Ac$_3$O$_4$ (01-12) (space group P-3m1); r²SCAN; E$_{surf}$: 0.7 J/m²
RuTeS (space group Pmn2$_1$); r2SCAN+rVV10; formation energy: -0.5 eV per atom
W3Ni4Pt2 (space group Immm), neutral Ni vacancy, Ni-rich; r²SCAN; formation energy: 2.1 eV
Hf$_3$ZrSi$_4$O$_{16}$ (space group P-4m2); r²SCAN; magnetic moment per atom: 0.0 μB/atom